Calculated properties

When Hg2O(NO3) (P21/c) is calculated with r²SCAN, the ε∞ (r2SCAN) is 4.29.